Computed values

## K16PdTi15S40 (P1), gap: own, wavelength: 589, thickness: 500
r²SCAN with independent particles and r²SCANh's gap results
absorption coefficient at 589 nm: 2.40 per μm
maximum theoretical power conversion efficiency (PCE) of a solar absorber layer 500 nm thick: 29.7 %
high-frequency dielectric constant ε$_{∞}$ in the independent-particle approximation: 6.59

## triclinic Na$_{2}$Ca$_{6}$Mn$_{8}$Si$_{15}$H$_{3}$O$_{45}$B (P1, #1), gap: HSE06, wavelength: 589, thickness: 500
r²SCAN+U with independent particles and HSE06's gap results
absorption coefficient at 589 nm: 0.00 per μm
maximum theoretical power conversion efficiency (PCE) of a solar absorber layer 500 nm thick: 0.0 %
high-frequency dielectric constant ε$_{∞}$ in the independent-particle approximation: 2.88
Abbe number V$_{d}$: 55.3